Compound & Space group & Method & Energy of the lowest plasmon for the best-conducting or the mean polarisation [eV] \\
\hline
Ni4LiO5 & I4/m & r2SCAN, for the best-conducting or the mean polarisation & 1.77 \\